Simulation summary

## Ni at the Σ11 STGB (boundary plane (113), tilt axis [11̄0]) in fcc Cu, solute coverage of 1.18 nm⁻²
RPBE results
remark: the same calculation in r2SCAN missed its lab check; the solute's site lies off the boundary plane
segregation energy from its most stable site in bulk Cu (negative if bound) (most stable site): 0.02 eV

## α-quartz SiO₂, interstitial Fe atom (Feᵢ), charge +1, spin 3/2, about C2 symmetry, nucleus: Si with 4 O at 1.60 to 1.65 Å, 3.25 Å from the atom with the most spin, mean of 2 alike
HSE06 hybrid DFT results
remark: the isotropic part lacks core polarization
principal ²⁹Si hyperfine value (smallest in size): 0.14 MHz
principal ²⁹Si hyperfine value (middle in size): 0.19 MHz
principal ²⁹Si hyperfine value (largest in size): -1.15 MHz

## amorphous In-Ga-Zn oxide (In:Ga:Zn = 5:1:6), O atom (bonded to 2 In, 1 Ga and 1 Zn; 3.19 Å from the defect) at interstitial H (charge -1; as H on metal; nearest metals In at 1.9 Å, In at 2.0 Å, In at 2.2 Å, Zn at 2.9 Å and In at 3.5 Å)
HSE06 on r2SCAN geometries results
remark: such values missed their lab check; a learned potential made the glass; usually not the lowest form at this charge; includes a lasting rearrangement of the glass
quadrupole coupling C_Q of ¹⁷O: -2.60 MHz

## TiBr₄(ads) → TiBr₃(ads) + Br(ads) on Al-terminated Al₃Ti(110)
rev-vdW-DF2 results
remark: this method missed its lab check; the program warned about an electronic state; no saddle was found on the path
energy of the proposed path's top above the adsorbed reactant: 0.28 eV

## H–Co pair (neutral atoms, isolated), classical trajectories on the repulsive branch of the lowest potential curve found, at the stated c.m. energy
scalar-relativistic r2SCAN results
remark: not checked against measurements
momentum-transfer cross section (at 100 eV): 0.729 Å²
momentum-transfer cross section (at 300 eV): 0.345 Å²
momentum-transfer cross section (at 1000 eV): 0.122 Å²
momentum-transfer cross section (at 3000 eV): 0.0358 Å²

## the reaction Al(C2H5)3Cl* → Al(C2H5)3* + Cl* on Al/Ir-terminated IrAl(110)
harmonic transition-state theory on optB88-vdW//rev-vdW-DF2 results
remark: the same calculation in rev-vdW-DF2 missed its lab check on barriers; a bond is so stretched that an adsorbate may be little more than its pieces
log10 of the forward rate constant in s⁻¹ (200 °C): 9.5
log10 of the forward rate constant in s⁻¹ (300 °C): 10.0
log10 of the forward rate constant in s⁻¹ (400 °C): 10.4
log10 of the backward rate constant in s⁻¹ (300 °C, per site at unit coverages): 5.6

## indium gallium oxide (amorphous, 1 In per 2 Ga), O atom (bonded to 1 In and 2 Ga; 3.56 Å from the defect) at interstitial H (charge -1; as a hydroxyl; nearest metals In at 2.4 Å, In at 2.7 Å, In at 2.7 Å, In at 2.8 Å and In at 3.0 Å)
HSE06 on r2SCAN geometries results
remark: such values missed their lab check; a learned potential made the glass; it may ionize in a larger cell; metals trap two of the electrons, and in HSE06 such forms are almost never as stable as charge +1; includes a lasting rearrangement of the glass
quadrupole coupling C_Q of ¹⁷O: 5.59 MHz

## clean RuAl(110), C atom (bonded to H, 2 C and Ni, and to Ru of the surface; one of 2 alike) of intact adsorbed NiCp2, at a coverage of 1.00/nm²
PBEsol ΔSCF on r2SCAN+rVV10 geometries results
remark: its lab check passed, but had no case like this; partly dissociated, with a bond stretched by over 18%
core-level C 1s binding energy (from the Fermi level, calibrated to one measured line): 284.38 eV